orthorhombic CaF2 in Pnma
functional: perturbation theory for the Raman spectrum (r²SCAN, on rev-vdW-DF2's modes)
fraction of the total integrated Raman intensity in the strongest peak: 17 %